Computed values

At the GGA-PBEsol level, Al₂SiSe in I4̄2d (remark: doubtful) shows a mean electronic relative permittivity of 10.58 and a long-wavelength refractive index (mean over directions) of 3.253.
According to r2SCAN meta-GGA, Sc₂CuAgSe₄ in Cm (remark: doubtful) has a mean electronic relative permittivity of 9.314 and a long-wavelength refractive index (mean over directions) of 3.052.
According to DFT-LDA, La₂YScO₆ in P6̄m2 has a mean electronic relative permittivity of 3.849, a long-wavelength refractive index (mean over directions) of 1.962 and a birefringence (extraordinary less ordinary index) of 0.276.
At the GGA-PBEsol level, Ca₃Hf₂ZrN₆ in C2/m (remark: doubtful) shows a mean electronic relative permittivity of 10.29 and a long-wavelength refractive index (mean over directions) of 3.207.
According to GGA-PBEsol, MgCd₂Zn₃Te₆ in Pmm2 (remark: doubtful) has a mean electronic relative permittivity of 8.354, a mean lattice thermal conductivity at 300 K of 4.714 W/(m K), a mean lattice thermal conductivity at 300 K with a single isotope of each element of 4.813 W/(m K) and a long-wavelength refractive index (mean over directions) of 2.890.
At the GGA-PBEsol level, Ba₂TiOS₃ in Immm (using the Ba₂HfOS₃ cell parameters) (remark: doubtful) shows a mean electronic relative permittivity of 8.252 and a long-wavelength refractive index (mean over directions) of 2.873.
At the r2SCAN meta-GGA level, InGa₂AlAs₄ in R3m (remark: doubtful) shows a mean electronic relative permittivity of 10.98 and a long-wavelength refractive index (mean over directions) of 3.314.
At the PBEsol+D3(BJ) level, anti-Ruddlesden–Popper Ca₄Bi₂O (remark: doubtful) shows a mean electronic relative permittivity of 12.82 and a long-wavelength refractive index (mean over directions) of 3.581.
At the GGA-PBEsol level, LiHg2BSe4 in I-4 (+1.5% biaxial strain in the (001) plane) (remark: doubtful) shows a mean electronic relative permittivity of 9.893 and a long-wavelength refractive index (mean over directions) of 3.145.
At the GGA-PBEsol level, Rb₂PdAsP in P2₁/m (remark: doubtful) shows a mean electronic relative permittivity of 7.623 and a long-wavelength refractive index (mean over directions) of 2.761.
According to r2SCAN+D3(BJ), NaLi5Br2I4 in Cmmm has a mean electronic relative permittivity of 3.483 and a long-wavelength refractive index (mean over directions) of 1.866.
According to r2SCAN meta-GGA, CsRb₂InCl₄ in P2/m has a mean electronic relative permittivity of 2.704 and a long-wavelength refractive index (mean over directions) of 1.644.